Simulation summary

## m-HfO₂, pair made of Nb incorporated on the Hf sublattice and Mg incorporated on the Hf sublattice, charge 0, spin 1/2, about C1 symmetry, nucleus: Hf with 7 O at 2.06 to 2.23 Å, 2.23 Å from the atom with the most spin
hybrid DFT (HSE06) results
remark: this charge is never the stable one; the isotropic part lacks core polarization
isotropic ¹⁷⁷Hf hyperfine coupling a: -16.9 MHz
axial ¹⁷⁷Hf hyperfine coupling b (A∥ = a + 2b): -0.59 MHz

## Ga₂O₃ in the amorphous state, O atom (bonded to 3 Ga; 2.49 Å from the defect) at interstitial H (charge -1; as a hydroxyl; nearest metals Ga at 2.3 Å, Ga at 2.5 Å, Ga at 2.7 Å, Ga at 2.8 Å and Ga at 3.0 Å)
DFT (r2SCAN) results
remark: not checked against measurements; a learned potential made the glass; metals trap two of the electrons; includes a lasting rearrangement of the glass; without the cell's charged background, about 0.2 eV higher per unit of positive charge; with the core hole its sign may differ
initial-state O 1s binding-energy shift (relative to its element's mean in the defect-free film): -0.18 eV
initial-state O 1s binding-energy shift (relative to the same atom without the defect): 0.23 eV

## diffusion of the pair of substitutional S and a vacancy on Al sites in bulk θ-CuAl2
RPBE results
remark: the same calculation in r2SCAN missed its lab check
migration barrier: 0.80 eV

## interstitial O in non-crystalline In-Zn oxide of metal ratio In:Zn = 1:3, at a site where it rests at charge 0 as a peroxide ion, with O bonded to Zn at 1.94 Å, Zn at 2.09 Å, In at 2.42 Å, and O bonded to Zn at 2.01 Å, In at 2.16 Å, Zn at 2.50 Å, Fermi level at the conduction band minimum, against ½O2
hybrid DFT (HSE06) results
remark: a learned potential made the glass; not checked against measurements, and a related check on crystals missed; one site in one model
formation energy (charge -2): 0.15 eV

## hydroxylated α-Al2O3(0001), with 15.3 bridging OH per nm², reaction O-Al(OiPr)2* + H2O → O-Al(OH)(OiPr)* + iPrOH (co-reactant's ligand exchange; following O-H* + Al(OiPr)3 → O-Al(OiPr)2* + iPrOH; the grafted Al is bonded to one O and two OH of the surface), 1.37 nm² cell
rev-vdW-DF2//r²SCAN+rVV10 results
remark: r2SCAN+rVV10 missed its lab check on barriers
activation barrier (from the adsorbed state): 0.37 eV
transition-state energy (relative to the separated reactants): -0.28 eV
reverse barrier (from the adsorbed products): 0.05 eV
overall barrier (largest rise from any state to a later one, desorption included): 0.77 eV

## α-cristobalite SiO₂ (101) with silanol number αOH = 4.9 nm⁻² (single silanols), O atom (in CH3O3Zn; bonded to C, O and Zn) of the adsorbed product of the step O-ZnMe* + O3 → O-Zn(OOOMe)* (earlier: ZnMe2 binds at O-H and loses Me as CH4), adsorbate coverage of 0.61 per nm²
r²SCAN ΔSCF on r²SCAN+rVV10 geometries results
remark: not checked against measurements; the product may have lower forms; less sure, as electrons probably drifted into a level that the hole pulls down
core-level O 1s binding-energy shift (relative to O bonded to O in gaseous O3): -1.97 eV
final-state (screening) part of the O 1s shift (relative to O bonded to O in gaseous O3): -1.65 eV

## adsorbate-free Ta(110) surface, ordered monolayer of the phosphonic acid C10H6F17O3P (R-PO(OH)2 → RPO3* + H2, R = 1H,1H,2H,2H-perfluorodecyl), 3.26 × 10¹⁴ molecules/cm², 1 per cell
BEEF-vdW on rev-vdW-DF2 geometries results
remark: not checked against measurements
reaction energy per molecule (from the uncoated surface and the gas, negative if favourable): -4.64 eV
work function of the uncoated surface: 4.99 eV

## one excess H₂O, molecular or hydrolysed into two hydroxyls, in a-GaZnO (Ga:Zn = 2:1), μe at the CBM, H2O(g) reference
HSE06 (relaxed in HSE06) results
remark: a learned potential made the glass; not checked against measurements, and a related check on crystals missed; without dispersion
standard deviation over sites beside voids of the formation energy (charge 0, as two hydroxyls): 0.38 eV
standard deviation over sites beside voids of the formation energy (charge 0, as a whole molecule): 0.12 eV

## GaP (F4̄3m, no. 216), Cu dopant on the Ga sublattice at the P-core Lomer dislocation (pure edge), Burgers vector 1/2⟨110⟩, line along ⟨110⟩, glide plane (001), core structure: 5/7 ring, one defect per 15.4 Å of line
HSE06 on r²SCAN geometries results
remark: the same calculation in r2SCAN missed its lab check in Si; includes the potential of a charged line, which depends on the cell; the crystal between the cell's cores is strongly sheared
binding energy to the dislocation (positive if they attract, charge -2): 1.38 eV
binding energy to the dislocation (positive if they attract, charge -1): 0.97 eV

## Ru(0001)-(2×2) with 0.25 ML of O in hcp sites, C atom (bonded to H and 2 C; one of 5 alike) of intact adsorbed (benzene)(1,3-cyclohexadiene)ruthenium, adsorbate coverage of 0.99 per nm²
PBEsol ΔSCF on r²SCAN+rVV10 geometries results
remark: not checked against measurements; partly dissociated, with a bond stretched by over 18%; at best metastable, as a reacted form is lower
core-level C 1s binding-energy shift (relative to C bonded to H, 2 C and Ru in gaseous Ru(C6H6)(chd), a mean over 6 such atoms, after adding the adsorbate-free surface's work function): -1.05 eV

## Ga-Zn-O in the amorphous phase (Ga:Zn at. ratio 1:1), O atom (bonded to 1 Ga and 3 Zn; to 1 Ga and 2 Zn without the defect; 2.71 Å from the defect) at interstitial H (charge +1; as a hydroxyl; nearest metals Ga at 2.3 Å, Zn at 2.4 Å, Zn at 2.5 Å, Ga at 2.7 Å and Ga at 2.8 Å)
DFT (r2SCAN) results
remark: not checked against measurements; a learned potential made the glass; without the cell's charged background, about 0.2 eV higher per unit of positive charge; with the core hole its sign may differ
initial-state O 1s binding-energy shift (relative to its element's mean in the defect-free film): 0.43 eV
initial-state O 1s binding-energy shift (relative to the same atom without the defect): 0.16 eV

## Si, pair made of Co in an interstitial position and a substitutional Ga atom, charge 0, spin 1, about C3v symmetry, nucleus: Si with 4 Si at 2.36 to 2.39 Å and 1 Co at 2.75 Å, 2.75 Å from the atom with the most spin, mean of 3 alike
r²SCAN on HSE06 geometries results
remark: the isotropic part lacks core polarization
isotropic ²⁹Si hyperfine coupling a: -9.09 MHz
axial ²⁹Si hyperfine coupling b (A∥ = a + 2b): -0.95 MHz

## a regular Si-Si bond near the interface of SiO2 on relaxed Si0.25Ge0.75(001), 0.7 Å into the Si0.25Ge0.75 from interface 2
DFT (r2SCAN) results
remark: one site in one model; shallow levels aren't counted
stable charge across the gap of Si0.25Ge0.75: 0.00 e

## AlN, pair made of Zr incorporated on the Al sublattice and Ti incorporated on the Al sublattice, charge 0, spin 1, about Cs symmetry, nucleus: N with 2 Al at 1.83 Å, 1 Zr at 2.03 Å and 1 Ti at 2.10 Å, 2.1 Å from the atom with the most spin
hybrid DFT (HSE06) results
remark: the ground state is unsure
net p spin on the atom (in its PAW sphere): 0.002 electrons

## Ga-Zn-O in the amorphous phase (Ga:Zn at. ratio 5:1), Ga atom (bonded to 5 O; 3.70 Å from the defect) at an O vacancy (charge 0; the missing O was bonded to 2 Ga and 1 Zn; nearest metals Ga at 1.6 Å, Ga at 1.6 Å, Zn at 2.3 Å, Ga at 2.9 Å and Ga at 3.2 Å)
HSE06 on r²SCAN geometries results
remark: such values missed their lab check; a learned potential made the glass
quadrupole coupling C_Q of ⁷¹Ga: 8.8 MHz

## substitutional Ni replacing one N atom at a depth of 0.8 Å beneath the N-terminated ε-TaN(101̄1) surface, relaxed Ni position: off-site
r²SCAN+rVV10 on rescaled rev-vdW-DF2 geometries results
remark: the same calculation in rev-vdW-DF2 missed its lab check on pure metals
substitution energy (Ni taken from ferromagnetic solid Ni, N returned to gaseous NH3 minus 3/2 H2): 2.02 eV
segregation energy (from the like site 4.8 Å deep, negative if this site is favored): -3.91 eV

## beta-Si3N4 (P63/m), Hf on Si's site next to Mg on Si's site, charge -2, atom: N with 1 Si at 1.62 Å, 1 Hf at 1.89 Å and 1 Mg at 1.93 Å, 1.9 Å from the defect
r²SCAN ΔSCF results
remark: such values missed their lab check
core-level N 1s binding-energy shift (relative to the same site in the perfect crystal): -3.27 eV
core-level N 1s binding-energy shift (relative to the mean over N's sites in the perfect crystal): -3.58 eV
initial-state part of the N 1s shift (relative to the same site in the perfect crystal): -2.92 eV
final-state (screening) part of the N 1s shift (relative to the same site in the perfect crystal): -0.35 eV

## hexagonal La₂O₃, S in an interstitial position, most stable configuration on the diffusion path
DFT-PBEsol results
remark: a rival form or path lies close; not checked against measurements
lowest principal value of the elastic dipole (positive if it expands the crystal) (charge +2, Fermi level at the valence band top): 9.4 eV
middle principal value of the elastic dipole (positive if it expands the crystal) (charge +2, Fermi level at the valence band top): 10.9 eV
highest principal value of the elastic dipole (positive if it expands the crystal) (charge +2, Fermi level at the valence band top): 20.7 eV

## parallel bilayer GaSe sliding from the AbbA BccB to the AbbA CaaC configuration, compressive normal stress of 2 GPa across the layers, letters run bottom to top, capital letters denote anions
rev-vdW-DF2 results
remark: not checked against measurements; sensitive to the choice of valence shells
sliding barrier: 32.29 meV per unit cell
sliding barrier per area: 2.606 meV/Å²
peak interlayer shear stress: 597 MPa

## F on S's site in free-standing monolayer SnS (puckered)
hybrid DFT (HSE06) results
remark: a lower bound, as the guest's own compounds aren't counted; not checked against measurements
formation energy when neutral (Sn-rich, with F from F2 gas): -2.03 eV
formation energy when neutral (S-rich, with F from F2 gas): -1.22 eV

## transition state of the gas-phase protolysis MoH(CH3O)Cp2 + CH3OH → Mo(CH3O)2Cp2 + H2, on the S = 0 spin surface
ωB97X-D3(BJ) results
magnitude of the imaginary frequency: 1222 cm-1
Mo-H distance (additional bond between the two reactants): 1.95 Å
Mo-H Mayer bond order (additional bond between the two reactants): 0.20
total Hirshfeld charge on the first reactant's atoms: 0.05 e

## HfO2/SiO2 on Si(001), Si dangling bond (backed by two Si and one O) with Al in place of the Si (charge 0; 0.7 Å into the Si from the Si/SiO2 interface at the channel's upper face; nearest its centre are Al at 0.0 Å, O at 1.7 Å and Si at 2.4 Å) in a stack
PBEsol on HSE06 geometries results
remark: atoms' shifts narrowly missed their lab check; one small model of the interface
initial-state O 1s binding-energy shift caused by the defect (one atom 1.7 Å from the defect's centre): -0.59 eV
initial-state Si 2p binding-energy shift caused by the defect (mean over 2 atoms 2.4 Å from the defect's centre): -0.15 eV
initial-state O 1s binding-energy shift caused by the defect (one atom 3.0 Å from the defect's centre): 0.28 eV
initial-state Si 2p binding-energy shift caused by the defect (one atom 3.1 Å from the defect's centre): -0.27 eV
initial-state O 1s binding-energy shift caused by the defect (one atom 3.4 Å from the defect's centre): 0.13 eV
initial-state Si 2p binding-energy shift caused by the defect (one atom 3.4 Å from the defect's centre): 0.08 eV

## adsorbate-free Co(0001) surface, ordered monolayer of the phosphonic acid C10H6F17O3P (R-PO(OH)2 → RPO3* + H2, R = 1H,1H,2H,2H-perfluorodecyl), 2.72 × 10¹⁴ molecules/cm², 1 per cell
rev-vdW-DF2 results
remark: not checked against measurements
reaction energy per molecule (from the uncoated surface and the gas, negative if favourable): -1.91 eV
reaction energy per area (from the uncoated surface and the gas, negative if favourable): -5.2 eV/nm²
work function of the uncoated surface: 5.23 eV

## GaN, pair made of P incorporated on the N sublattice and Ca incorporated on the Ga sublattice, total magnetic moment 0 μB for q = +3 and 1 μB for q = +2, metastable configuration at q = +3
DFT (r2SCAN) results
remark: it has rearranged away from the named sites; one charge is never the lowest (negative U); the same atoms are lower as another defect; one charge would lose its carrier to a band; such values missed their lab check
emission width at 0 K (electron capture at charge +3): 0.35 eV